crystal  symmetry  case  theory  remark  result
amorphous SiOₓ (x = 1.75) containing one interstitial Rh atom  -  EF halfway between the valence and conduction band edges  r2SCAN+rVV10 on r2SCAN geometries  not checked against measurements; the glass is a bond-switching model  equilibrium charge state 0.00 e
clean m-WO3(001)  -  etch step COF2(g) → COF (on 1 O) + F (on 1 W) (COF2 breaking its C-F bond), A = 1.08 nm² per surface cell  ωB97M-V//r2SCAN+rVV10  not checked against measurements  energy of the TS referenced to the separated reactants 0.52 eV; reverse barrier 0.98 eV
polar orthorhombic Hf0.5Zr0.5O2 (space group 29) with cation-site Sc at 12.5% and compensating O vacancies on 3.12% of the O sublattice  -  (111) epitaxial film, biaxial strain of +2%, alloy modelled by one Hf14Zr14Sc4O62 SQS, spatially uniform switching by oxygen transit through the metal planes, via Pbcm  r2SCAN+rVV10  not checked against measurements; the polar phase is strongly distorted  activation barrier for ferroelectric switching 148.3 meV per formula unit; ΔE(reversed − initial), same dopant site occupancy -2.8 meV per formula unit; Ps along c (ΔP/2) 80.5 μC/cm2; Ps along the film normal 45.6 μC/cm2
monoclinic ZrO2  P21/c  Sc on Zr's site next to Ta on Zr's site, charge +1, spin 1/2, about C1 symmetry  DD-PBE0 on HSE06 geometries  -  net unpaired spin on all oxygen atoms combined 1.04 electrons; net unpaired spin on all scandium atoms combined -0.01 electrons; net unpaired spin on all tantalum atoms combined 0.00 electrons; net unpaired spin on all zirconium atoms combined -0.03 electrons
hydrogen-terminated silicon (110) surface with a single hydrogen atom on every outermost silicon atom  -  ordered monolayer of the alkyne C20H38 (Si-H* + R-C≡CH → Si-CH=CHR*, R = octadecyl), molecular coverage 3.19 nm⁻², 2 per periodic cell  BEEF-vdW on rev-vdW-DF2 geometries  this kind of calculation missed its lab check; such changes were mostly too negative  vacuum level shift ΔE_vac on coating, excluding band bending -0.74 eV
polar orthorhombic Hf0.5Zr0.5O2 (space group 29) with cation-site Y at 12.5% and compensating O vacancies on 3.12% of the O sublattice  -  (001) epitaxial film, biaxial strain of 0%, alloy modelled by one Hf14Zr14Y4O62 SQS, spatially uniform switching by oxygen transit through the metal planes, via Pbcm  GGA-PBEsol  not checked against measurements  activation barrier for ferroelectric switching 166.1 meV per formula unit; ΔE(reversed − initial), same dopant site occupancy 20.6 meV per formula unit; Ps along c (ΔP/2) 70.4 μC/cm2
c-In2O3  -  Re_In, on In bonded to 6 O at 2.19 Å on average, magnetization 0 μB per cell at charge +4 and 1 μB per cell at charge +3  DD-r2SCAN  such values missed their lab check  full width at half maximum of the emission band at 0 K for electron capture at charge +4 0.48 eV
fluorinated monoclinic HfO2(-111), with 18.3 F per nm²  -  surface F atom (bonded to Hf, and to Al of the adsorbate; 0.1 Å above the adsorbate-free surface's top heavy atom) beside intact adsorbed AlCl3, coverage 0.76 per nm²  r2SCAN on r2SCAN+rVV10 geometries  the surface is metastable, as it has a lower form; a bond of the surface opens  ground-state Bader charge of F -0.82 e; Bader charge on core-ionised F, counting the hole's positive charge -0.03 e
TaN  P-6m2  solute Ge atoms, chemical potentials bounded by the elemental phases or spontaneous vacancy formation, competing compounds not considered  PBEsol on r2SCAN geometries  the same calculation in r2SCAN missed its lab check; may not be converged with the cell's size; this route is in doubt  activation energy for N-vacancy-mediated diffusion at equilibrium under Ta-rich conditions, referenced to the most stable site 6.16 eV; equilibrium activation energy for diffusion by the N vacancy mechanism, relative to its most stable site (N-rich limit) 14.09 eV
clean (001) face of TiSi2 in the C54 structure  -  surface Ti atom (bonded to 8 Si, and to O of the adsorbate; 0.1 Å above the adsorbate-free surface's top heavy atom) beside reacted W(CO)6 (split into C6O5W (on Si and Ti) and O (on Si and Ti)), adsorption density 0.64 nm⁻²  r2SCAN on r2SCAN+rVV10 geometries  the thin slab distorts; the surface is metastable, as it has a lower form; other products may be lower  ground-state Bader charge of Ti 1.31 e; Bader charge on core-ionised Ti, counting the hole's positive charge 0.91 e
gas-phase dissociation CrCp(CO)(NO) → CrCp(CO) + NO  -  -  B2GP-PLYP-D3(BJ)//ωB97X-D3(BJ)  not checked against measurements  BDE at 0 K 1.43 eV
Si2N2O  Cmc21  Al on Si's site next to Al on Si's site, charge +1, spin 3/2, about C1 symmetry, nucleus: N with 2 Si at 1.77 to 1.78 Å and 1 Al at 1.89 Å, 2.91 Å from the atom with the most spin  r2SCAN on HSE06 geometries  in a test radical the isotropic part was over 25% off the all-electron value  isotropic hyperfine parameter A_iso of ¹⁴N 12.2 MHz; nitrogen-14 anisotropic hyperfine parameter (A∥ − a)/2 10.1 MHz
rocksalt PbSe  -  Ta_i  r2SCAN+rVV10  -  r_min(Ta–Se), charge state q = +5 2.44 Å; r_min(Ta–Se), charge state q = +4 2.46 Å
Ru2Al3  I4/mmm  C trapped at a vacancy of Ru  r²SCAN  not checked against measurements  log10 of the vacancy-to-host-atom ratio at which half of the carbon is trapped at 100 °C -8.8; log10 of the vacancy-to-host-atom ratio at which half of the carbon is trapped at 400 °C -5.1; log10 of the vacancy-to-host-atom ratio at which half of the carbon is trapped at 800 °C -3.4
InP:Sc (F-43m, N_Sc = 6.1×10²⁰ cm⁻³, 3.12% of In sites)  -  periodic doping, neutral charge state, lattice vectors held at pristine r2SCAN+rVV10 values, SOC off  HSE06 on r2SCAN geometries  not checked against measurements  conduction band velocity normalized to the undoped band's at the level one electron per dopant would reach (corrected for the dopant array's band folding) 0.89; spectral weight of the unfolded conduction band at the level corresponding to one electron per dopant 85 %; Sc contribution to the conduction band at the energy reached by filling it with one electron per dopant 11 %; contribution of the replaced host atom to the conduction band before doping, at the Fermi level for one electron per dopant 1.8 %
sapphire (Al2O3)  -  (Ca_Al–F_O) defect complex, q = -2  r²SCAN  such values missed their lab check, which had only other elements  initial-state Al 2p core-level binding energy shift relative to the pristine crystal for an atom 2.0 Å from the defect center -0.57 eV; initial-state Al 2p core-level binding energy shift relative to the pristine crystal for an atom 2.2 Å from the defect center -0.80 eV; initial-state Al 2p core-level binding energy shift relative to the pristine crystal for an atom 2.6 Å from the defect center -1.62 eV; initial-state Al 2p core-level binding energy shift relative to the pristine crystal for an atom 2.8 Å from the defect center -0.37 eV
reaction Rh(C2H4)2(Cp)* → Rh(C2H4)2* + (Cp)* on Rh(111) precovered with 1.9 (Cp) per nm²  -  lateral cell area: 1.57 nm²  r2SCAN+rVV10//rev-vdW-DF2  the same calculation in rev-vdW-DF2 missed its lab check on clean surfaces' barriers; the energy of spin polarization is rev-vdW-DF2's; the clean surface's value is doubtful; only an estimate, as no saddle converged; the slab's lower magnetic state isn't used  ΔETS relative to the clean surface (gas-phase reference for both) 0.74 eV
alpha-CaF2  -  Pd_i  r²SCAN  this charge state isn't settled  net atomic charge of Pd from Bader analysis, defect charge state +3 1.52 e
Mo(110) (clean)  -  band of the Si-Cl stretch of Cl bonded to Si (mixed with the symmetric Mo-Si stretch of Si bonded to Cl and three Mo; one mode per cell) at the reacting site before the step SiH2Cl* → SiH2* + Cl* (earlier: SiH2Cl2 dissociates at its bond to Cl), A_cell = 1.1 nm²  GGA-PBEsol  such values missed their lab check in r2SCAN+rVV10  ω_harm 577 1/cm
near-interface In vacancy at Al2O3 on cation-terminated In0.5Ga0.5As(001)  -  in In0.5Ga0.5As, 0.3 Å from Al2O3/In0.5Ga0.5As interface 2, lower cation-terminated In0.5Ga0.5As(001) face, site coordinated by 2 As and 3 O  HISS  one site in one model; the defect moves or rebonds away from this site; includes a wider rearrangement of the stack; not converged with the cell's size; the same calculation in HSE06 missed its lab check  thermodynamic charge transition level ε(+1/-1) referenced to the In0.5Ga0.5As valence band maximum 0.47 eV
amorphous 3:2:1 indium-gallium-zinc oxide  -  O atom (bonded to 2 In, 1 Ga and 1 Zn; 3.44 Å from the defect) at interstitial H (charge -1; as H on metal; nearest metals In at 1.8 Å, Ga at 1.9 Å, Ga at 2.3 Å, In at 2.6 Å and Ga at 3.7 Å)  HSE06 on r2SCAN geometries  such values missed their lab check; a learned potential made the glass; usually not the lowest form at this charge; includes a lasting rearrangement of the glass; the sign means little, as η is near 1  NQCC C_Q for ¹⁷O 3.45 MHz
amorphous Ga2O3  -  O atom (neighbours Ga at 1.81 Å (which has 4 O), Ga at 1.83 Å (4 O)), defect-free, quenched sample 5, 1 eV broadening, energy scale calibrated to ZnO's measured peak  LAK with a full core hole on r2SCAN geometries  not checked against measurements; a learned potential made the glass  oxygen K-edge photoabsorption cross section at peak 1 of 3 1.29 Mb; σ_peak (O K-edge, 2nd of 3 peaks) 0.63 Mb; O K-edge NEXAFS cross section at the 3rd of 3 maxima 0.39 Mb
aqueous-phase Si–H bond scission in SiF3-H by water (aided by H3PO4)  -  3 additional explicit H₂O, etchant at 1 mol L⁻¹, associative reaction path  ωB97M-V/SMD//B3LYP-D4  this method missed its lab check  electronic part (gas phase) of the Gibbs activation barrier at 25 °C 33.7 kJ/mol; implicit-solvent correction to the activation free energy at 25 °C -3.4 kJ/mol; vibrational zero-point term in the activation Gibbs energy at T = 25 °C -6.6 kJ/mol; thermal enthalpy contribution to the Gibbs free energy of activation at 25 °C 1.0 kJ/mol; ΔG‡ − ΔH‡ at 25 °C (entropic term, −TΔS‡) 48.1 kJ/mol
Al3Ir  P63/mmc  isolated 1.94 nm thick (10-10) slab, 16-layer slab, Al-terminated on both sides  RPBE on rescaled r2SCAN geometries  not checked against measurements; partly reconstructed from the ideal cut  energy per atom relative to the bulk crystal at 0 K (excess atoms referenced to Al metal) 0.115 eV per atom; surface energy per nominal area at 0 K (excess atoms referenced to Al metal) 1.15 J/m^2